Crystal	Space group	Functional	Zn-site bond length averaged over the 4 nearest neighbours [Å]
ZnCdCu$_{4}$Si$_{2}$Se$_{8}$	Pm	DFT (PBEsol)	2.480